Calculated properties

Within DSH, a barium-for-rubidium substitution in Rb$_2$PdH$_6$ [Fm$\bar{3}$m] (1 out of 8) is found to have a calculated energy gap between occupied and unoccupied states of 0.000 eV.
Within r2SCAN meta-GGA, a neutral vacancy on the cobalt sublattice in NbCo$_2$Pt [P4/mmm] (32-atom supercell, elemental reference states) is found to have an E$_{form}$ of 1.7 eV.
Within HSE06 hybrid DFT, the (11$\bar{2}$0) surface plane of BaInGe [P3m1] (4.6 Å slab) is found to have a density of states within about 0.2 eV of the Fermi energy of 0.775 states/eV per atom.
Within r2SCAN meta-GGA, Ba$_2$Bi$_2$O$_2$Te$_3$ [C2/m] is found to have an average volume per atom of 31 Å^3/atom.
An antimony-for-selenium substitution (site 1 of 2) in Ag$_2$Ga$_2$Se$_3$Te [C2] (1 out of 12) was studied in r2SCAN+D3(BJ), where its substitution energy E$_{sub}$ equals 1.7 eV.
Within DFT-LDA, the (1 0 0) surface plane of CdCoOS [P4/nmm] (11.2 Å slab) is found to have a workfunction of 4.8 eV.
HgZnSe$_2$ [I$\bar{4}$2d] was studied in DFT (PBEsol), where its G$_H$ equals 20.51 GPa, its isotropic Young's modulus in the Voigt–Reuss–Hill (VRH) scheme equals 55.02 GPa, its stiffness matrix element C11 equals 74.72 GPa, its stiffness matrix element C12 equals 50.23 GPa, its stiffness matrix element C13 equals 49.59 GPa and its stiffness matrix element C33 equals 72.27 GPa.
Within HSE06 hybrid DFT, a Zr2TiRuN4(100) slab [P21/m] (10.2 Å thick film) is found to have a calculated band gap of 0.0 eV.